DFT results

monoclinic ZrO<sub>2</sub>, lanthanum-for-zirconium substitution paired with a titanium-for-zirconium substitution (La<sub>Zr</sub>–Ti<sub>Zr</sub>), charge -2, spin 1/2, about C1 symmetry, nucleus: O with 1 Ti at 1.92 Å, 1 Zr at 2.05 Å and 1 La at 2.27 Å, 1.92 Å from the atom with the most spin by HSE06 hybrid DFT → net p spin on the atom (in its PAW sphere) -0.003 electrons
cubic Ga1 P1 in F-43m, Ga primary knock-on atom (PKA), primary knock-on atom with 4 bonds to P, initial kinetic energy 13.1 eV, directed along [-1 1 0.2], 43° from head-on with a bonded neighbor, aimed 0.5 Å wide of the Ga atom 3.8 Å ahead, one 144-atom simulation at 0 K by r2SCAN meta-GGA (remark: not checked against measurements) → potential energy over the perfect crystal's (at the trajectory's highest frame) 10.26 eV
Nb(CH<sub>3</sub>)<sub>3</sub>Cl<sub>2</sub>* → Nb(CH<sub>3</sub>)<sub>3</sub>Cl* + Cl* on Si-terminated NbSi<sub>2</sub>(10-12) with 13.7 Si/nm² preadsorbed, in-plane cell area 1.53 nm² by rev-vdW-DF2 (remark: this method missed its lab check on clean surfaces' barriers; an adsorbed state may be short-lived; a ligand has nearly left the adsorbed molecule; the layer has a lower arrangement that the search missed; the barrier may be too high, as the path starts above the reactants' lowest state) → activation barrier from the adsorbed reactant 0.74 eV
SrF<sub>2</sub>(111) slab, reaction Sr* + 2 F* + 2 CH3OH(g) → Sr vacancy + Sr(OCH3)2(g) + 2 HF(g) at a top Sr atom (originally bonded to 7 F), surface area of 1.29 nm² per cell by HSE06-D3(BJ)//r2SCAN+rVV10 (remark: r2SCAN+rVV10 missed its lab check on which materials etch) → overall reaction energy per atom removed 8.01 eV
pristine monoclinic HfO<sub>2</sub>(-111), O atom (bonded to C, and to Hf of the surface; O-C 1.27 Å, O-surface Hf 2.20 Å) of intact adsorbed dicobalt hexacarbonyl tert-butylacetylene, adsorbate coverage of 0.76 per nm² by r2SCAN+rVV10 (remark: at best metastable, as a reacted form is lower) → height above the adsorbate-free surface's top heavy atom 1.3 Å
α-cristobalite SiO<sub>2</sub>(101) with a single-silanol surface concentration of 4.9 × 10¹⁴ cm⁻², reaction O-W(NtBu)2(NMe2)* + N2H4 → O-W(NtBu)2(NHNH2)* + HNMe2 (co-reactant's ligand exchange; following O-H* + W(NtBu)2(NMe2)2 → O-W(NtBu)2(NMe2)* + HNMe2; the grafted W is bonded to one O of the surface), in-plane supercell area of 1.63 nm² by RPBE//r2SCAN+rVV10 (remark: r2SCAN+rVV10 missed its lab check on barriers; a higher saddle may lie on the way; a lower path may exist) → activation barrier (from the adsorbed state) 1.57 eV, transition-state energy (relative to the separated reactants) 1.41 eV, reverse barrier (from the adsorbed products) 0.86 eV
hydroxyl-covered anatase TiO<sub>2</sub>(001) with a terminal OH density of 4.7 × 10¹⁴ cm⁻², C atom (bonded to 3 H and C) of intact adsorbed MeCHO, adsorbate coverage of 0.78 per nm² by r2SCAN+rVV10 (remark: the real surface's full reconstruction is left out; at best metastable, as a reacted form is lower) → bond length C-H 1.09 Å, bond length C-C 1.48 Å, height above the adsorbate-free surface's top heavy atom 2.2 Å
reaction Cu(hfac)(cod)(g) + 2 AlH3(N(CH3)3)(g) → CuAl(s) + AlH2(hfac)(g) + cod(g) + 2 N(CH3)3(g) + 2 H2(g), cod: 1,5-cyclooctadiene, hfac: hexafluoroacetylacetonate by ωB97M-V with measured sublimation enthalpies and rev-vdW-DF2's formation energy of the solid (remark: this method missed its lab check) → reaction enthalpy at 298 K -1.24 eV
hexagonal Al1 N1 Ti2 in P6<sub>3</sub>/mmc, gallium-for-aluminum substitution (Ga<sub>Al</sub>) by r2SCAN meta-GGA (remark: not checked against measurements) → solution energy (against bulk Ga and bulk Al) -0.10 eV
cubic Al2 Pt1 in Fm-3m, fluorite structure, [100] tension at a constant hydrostatic pressure of 8 GPa, other stress components relaxed, stress and strain relative to the hydrostatic state by r2SCAN meta-GGA (remark: past the first instability in r2SCAN) → lowest phonon frequency (over a small supercell's wavevectors without the translations, negative if imaginary, at 10% tensile strain) 0.13 THz, lowest phonon frequency (over a small supercell's wavevectors without the translations, negative if imaginary, at 12.5% tensile strain) -1.45 THz, lowest phonon frequency (over a small supercell's wavevectors without the translations, negative if imaginary, at 20% tensile strain) -2.48 THz, lowest phonon frequency (over a small supercell's wavevectors without the translations, negative if imaginary, at 32.5% tensile strain) -2.60 THz, lowest phonon frequency (over a small supercell's wavevectors without the translations, negative if imaginary, at 50% tensile strain) -6.09 THz
GaN(10-10) surface carrying 18.3 adsorbed hydrogen atoms per nm², with no adsorbates beforehand, surface area of 0.99 nm² per cell by r2SCAN+rVV10 (remark: a rebuilt layer, which a real surface needn't reach) → mean Bader charge before the modification (surface N bonded to 1 H of the added atoms) -1.61 e, mean Bader charge after the modification (surface N bonded to 1 H of the added atoms) -1.50 e, mean length of the intact back bonds to Ga before the modification (surface N bonded to 1 H of the added atoms) 1.879 Å, mean length of the intact back bonds to Ga after the modification (surface N bonded to 1 H of the added atoms) 1.947 Å
β-Si<sub>3</sub>N<sub>4</sub>, titanium-for-silicon substitution paired with a hydrogen interstitial (Ti<sub>Si</sub>–H<sub>i</sub>), net magnetization 1 μB (q = -2), 0 μB (q = -3), metastable geometry for q = -2 by DD-r2SCAN (remark: a lower electronic state was found; the pair isn't bound at some charges; such values missed their lab check) → vertical photoionization energy (electron release from charge -3) 2.33 eV, vertical emission energy if radiative (hole capture at charge -3) 4.62 eV
SiH<sub>3</sub>SiH<sub>2</sub>SiH<sub>2</sub>(ads) on Si-terminated t-MoSi<sub>2</sub>(112) (F precoverage = 14.5 nm⁻²), in-plane cell area 1.24 nm² by r2SCAN+rVV10//rev-vdW-DF2 (remark: the same calculation in rev-vdW-DF2 missed its lab check on clean surfaces; the surface itself rearranges; the layer rearranges into a higher form than its reference, and a lower one may exist; the layer has a lower arrangement that the search missed; may include a further rebuilding of the surface) → formation energy (against SiH4(g) and H2(g)) -0.18 eV, change in adsorption energy from the clean surface (positive if weaker) 0.87 eV
In-Ga-Zn oxide (amorphous, 1:1:2 metal atomic ratio), Zn atom (bonded to 4 O; 3.44 Å from the defect) at an O vacancy holding one H (charge -1; as H on metal; the missing O was bonded to 1 In, 1 Ga and 2 Zn; nearest metals In at 2.0 Å, Zn at 2.0 Å, Zn at 2.1 Å, Ga at 2.2 Å and Zn at 3.4 Å) by r2SCAN meta-GGA (remark: such values missed their lab check; a learned potential made the glass; metals trap two of the electrons, and in HSE06 such forms are almost never as stable as charge +1) → quadrupole coupling C_Q of ⁶⁷Zn -20.9 MHz, field-gradient asymmetry η 0.34
CH<sub>3</sub>NCH<sub>2</sub>CH(CH<sub>3</sub>)O* → CH<sub>3</sub>CHCH<sub>2</sub>NCH<sub>3</sub>* + O* on Al/Cu-terminated θ-CuAl<sub>2</sub>(101) by harmonic transition-state theory on optB88-vdW//rev-vdW-DF2 (remark: the same calculation in rev-vdW-DF2 missed its lab check on barriers; the surface itself rearranges) → log10 of the backward rate constant in s⁻¹ (300 °C, per site at unit coverages) -0.8
In-Ga-Zn oxide (amorphous, 2:1:2 metal atomic ratio), O atom (neighbours Zn at 1.99 Å (which has 5 O), In at 2.18 Å (5 O), In at 2.24 Å (5 O), In at 2.26 Å (6 O)), pristine structure from quench run 6, 1 eV line broadening, absolute energy scale set by the measured peak of ZnO by r2SCAN with half a core hole (remark: such values missed their lab check; a learned potential made the glass) → onset of the O K-edge absorption (where the cross-section reaches 0.25 Mb) 531.17 eV, centroid of the O K-edge absorption (over 528 to 548 eV) 538.46 eV, peak energy of the O K-edge absorption (1st of 3 peaks) 533.4 eV, peak energy of the O K-edge absorption (2nd of 3 peaks) 539.5 eV, peak energy of the O K-edge absorption (3rd of 3 peaks) 546.4 eV